First-principles data

Ta4MoSe10 (space group Cm), Sb substituting for Ta (site 3 of 4), 1 in 12 / r2SCAN+D3(BJ) / substitution energy 3.8 eV
Cu2AgI4 (space group P-42m) / r2SCAN / density of states within about 0.4 eV of the Fermi level 0.780 states/eV per atom